First-principles data

Within DFT (PBEsol), a neutral V-on-Ru antisite in VRu2Zn (P4/mmm) (32-atom cell) is found to have a D(E) averaged from about 0.4 eV below to about 0.4 eV above EF of 0.706 states/eV per atom, a near-EF spin polarization of 5.16 %, a net spin magnetisation per cell of 1.378 Bohr magnetons and a largest on-site spin moment of 1.068 Bohr magnetons.

Within DFT (PBEsol), Nb2Ge (I4/mcm) is found to have a D(E) averaged from about 0.4 eV below to about 0.4 eV above EF of 0.712 states/eV per atom.

Hf₅Nb₄C₆ (P1, No. 1) was studied in r2SCAN meta-GGA, where its D(E) averaged from about 0.4 eV below to about 0.4 eV above EF equals 0.334 states/eV per atom.

Within HSEsol, Y₈PSe₄S₃ (R3̄m, No. 166) is found to have a D(E) averaged from about 0.4 eV below to about 0.4 eV above EF of 0.324 states/eV per atom.

Within DFT (PBEsol), Ta₂NbW₃Mo₆ (Immm, No. 71) is found to have a D(E) averaged from about 0.4 eV below to about 0.4 eV above EF of 0.479 states/eV per atom, a Voigt–Reuss–Hill shear modulus of 122.7 GPa, a Young's modulus (Voigt–Reuss–Hill average) of 320.1 GPa, a Poisson's ratio (Hill) of 0.305, a longitudinal sound velocity vl (polycrystalline) of 5.628 km s⁻¹ and a transverse sound velocity vt of the polycrystalline aggregate of 2.982 km s⁻¹.

CaNi₄O₈ (R3̄m, No. 166) was studied in PBEsol+SOC, where its D(E) averaged from about 0.4 eV below to about 0.4 eV above EF equals 0.620 states/eV per atom, its largest on-site spin moment equals 1.174 Bohr magnetons and its maximum on-site orbital magnetic moment (absolute value) equals 0.086 Bohr magnetons.

A neutral copper antisite on the aluminum site (Cu_{Al}) (next to 6 Al, 3 Cu and 3 Ni) in NiCuAl₃ (P3m1, No. 156) (supercell of 30 atoms) was studied in r2SCAN meta-GGA, where its D(E) averaged from about 0.4 eV below to about 0.4 eV above EF equals 0.208 states/eV per atom.

A neutral magnesium antisite on the zirconium site (Mg_{Zr}) in Mg₃Zr (P4/mmm, No. 123) (supercell of 32 atoms) was studied in r2SCAN-L, where its D(E) averaged from about 0.4 eV below to about 0.4 eV above EF equals 0.614 states/eV per atom.

Ti substituting for Hf in HfCoAl2 (P4/mmm) (1 in 8) was studied in DFT (PBEsol), where its D(E) averaged from about 0.4 eV below to about 0.4 eV above EF equals 0.667 states/eV per atom, its near-EF spin polarization equals -0.73 % and its largest on-site spin moment equals 0.283 Bohr magnetons.

Tin at the manganese position (Sn_{Mn}) (next to 3 F and 3 S) in LiMn₃S₄F₂ (P3̄m1, No. 164) (substituted fraction x = 1/9) was studied in rVV10, where its D(E) averaged from about 0.4 eV below to about 0.4 eV above EF equals 0.282 states/eV per atom, its near-EF spin polarization equals 8.28 %, its net spin magnetisation per cell equals 32.39 Bohr magnetons and its largest on-site spin moment equals 4.277 Bohr magnetons.

Cu substituting for Pd (site 3 of 5) in MnPd14Au (P4/mmm) (1 in 28) was studied in HSE12s, where its D(E) averaged from about 0.4 eV below to about 0.4 eV above EF equals 0.419 states/eV per atom, its near-EF spin polarization equals -59.05 % and its largest on-site spin moment equals 4.572 Bohr magnetons.

Within r2SCAN meta-GGA, Pb substituting for Ir in Sc6IrTe2 (P31m) (1 in 6) is found to have a D(E) averaged from about 0.4 eV below to about 0.4 eV above EF of 0.944 states/eV per atom.

Mg₂LaPt₂ (P4/mmm, No. 123) was studied in r2SCAN+D3(BJ)-ATM, where its D(E) averaged from about 0.4 eV below to about 0.4 eV above EF equals 0.495 states/eV per atom.

Within DFT (PBEsol), AlB2-type yttrium diboride is found to have a D(E) averaged from about 0.4 eV below to about 0.4 eV above EF of 0.342 states/eV per atom, a Voigt–Reuss–Hill shear modulus of 160.0 GPa, a Young's modulus (Voigt–Reuss–Hill average) of 366.9 GPa, a C11 of 379.9 GPa, a C12 of 49.79 GPa and a C13 of 86.64 GPa.

Within r2SCAN+SOC, tin at the niobium position (Sn_{Nb}) (next to 9 Nb and 5 Ta) in Ta₂Nb₅ (C2/m, No. 12) (substituted fraction x = 1/20) is found to have a D(E) averaged from about 0.4 eV below to about 0.4 eV above EF of 1.160 states/eV per atom.

Within r2SCAN+D3(BJ), Nb₂Pt₃S₈Se₂ (P3̄m1, No. 164) is found to have a D(E) averaged from about 0.4 eV below to about 0.4 eV above EF of 0.297 states/eV per atom.

Within r2SCAN+SOC, germanium at the silicon position (Ge_{Si}) (site 2 of 2) in CaZrIr₄Si₄ (P4/mmm, No. 123) (substituted fraction x = 1/16) is found to have a D(E) averaged from about 0.4 eV below to about 0.4 eV above EF of 0.289 states/eV per atom.

As substituting for Nb in A15 Nb3Al (Pm-3n) (1 in 24) was studied in HISS, where its D(E) averaged from about 0.4 eV below to about 0.4 eV above EF equals 0.692 states/eV per atom.

A neutral krypton interstitial defect (Krᵢ) in Y₂PtPd₅ (Pbam, No. 55) (supercell of 32 atoms) was studied in OFR2, where its D(E) averaged from about 0.4 eV below to about 0.4 eV above EF equals 0.406 states/eV per atom.

Tungsten at the indium position (W_{In}) in Cu3Au-type Pt₃In (substituted fraction x = 1/8) was studied in r2SCAN meta-GGA, where its D(E) averaged from about 0.4 eV below to about 0.4 eV above EF equals 0.549 states/eV per atom.

Within HSE06 hybrid DFT, SrMgAlSn₂ (I4̄m2, No. 119) is found to have a D(E) averaged from about 0.4 eV below to about 0.4 eV above EF of 0.320 states/eV per atom.

Hf₃TaSe₈ (P3̄m1, No. 164) was studied in rVV10, where its D(E) averaged from about 0.4 eV below to about 0.4 eV above EF equals 0.269 states/eV per atom.

Within HSE06 hybrid DFT, a neutral missing titanium atom (v_{Ti}) in ZrTi₂AgN (P4/mmm, No. 123) (supercell of 30 atoms) is found to have a D(E) averaged from about 0.4 eV below to about 0.4 eV above EF of 0.526 states/eV per atom.

Within optB88-vdW, a neutral missing barium atom (v_{Ba}) in BaPd₃Ga₄ (P4/mmm, No. 123) (supercell of 32 atoms) is found to have a D(E) averaged from about 0.4 eV below to about 0.4 eV above EF of 0.477 states/eV per atom.

Within DFT (PBEsol), Cd substituting for Nb in A15 Nb3Si (Pm-3n) (1 in 24) is found to have a D(E) averaged from about 0.4 eV below to about 0.4 eV above EF of 0.852 states/eV per atom.

Se substituting for S (site 4 of 4) in Sc5S7 (C2/m) (1 in 21) was studied in DFT (PBEsol), where its D(E) averaged from about 0.4 eV below to about 0.4 eV above EF equals 0.246 states/eV per atom.

Ir7SbSi10 (P1) (far pair) was studied in DFT (PBEsol) (remark: doubtful: the cells may differ in a second way, such as a distortion that only some of them made, so their differences needn't come from the stated change), where its D(E) averaged from about 0.4 eV below to about 0.4 eV above EF equals 0.245 states/eV per atom.

Neutral interstitial lanthanum (Laᵢ) in SrLaIr (P3m1, No. 156) (supercell of 27 atoms) was studied in r2SCAN meta-GGA, where its D(E) averaged from about 0.4 eV below to about 0.4 eV above EF equals 0.635 states/eV per atom.

Cadmium at the indium position (Cd_{In}) in Ti₃In (Pm3̄n, No. 223) (substituted fraction x = 1/8) was studied in r2SCAN meta-GGA, where its D(E) averaged from about 0.4 eV below to about 0.4 eV above EF equals 1.296 states/eV per atom.

Within DFT (PBEsol), mercury at the gallium position (Hg_{Ga}) (3-fold site) in Ga₂AlN₂P (P6₃mc, No. 186) (6.25% Hg-doped) is found to have a D(E) averaged from about 0.4 eV below to about 0.4 eV above EF of 0.060 states/eV per atom.

Sc₂TiSnN (P4/mmm, No. 123) was studied in HSE12, where its D(E) averaged from about 0.4 eV below to about 0.4 eV above EF equals 0.599 states/eV per atom.

Within DFT (PBEsol), BaPdGa (P2₁3, No. 198) is found to have a D(E) averaged from about 0.4 eV below to about 0.4 eV above EF of 0.681 states/eV per atom, a Voigt–Reuss–Hill shear modulus of 9.33 GPa, a Young's modulus (Voigt–Reuss–Hill average) of 26.34 GPa, a C11 of 60.41 GPa, a C12 of 44.23 GPa and a C44 of 10.26 GPa.